Simulation summary

Crystal, System, Theory, Remark, "Energy gained by binding 2 separate interstitial F atoms from 3.8 Å into a-SiO2 (positive if bound), E_F at the top of the a-InGaZnO4 valence band [eV]"
an O vacancy with added 2 F near the interface of amorphous SiO2 on amorphous InGaZnO4, 0.8 Å into the amorphous InGaZnO4 from interface 1, HSE, one site in one model; a lower structure may be missing; includes a wider rearrangement of the stack; not checked against measurements, 6.01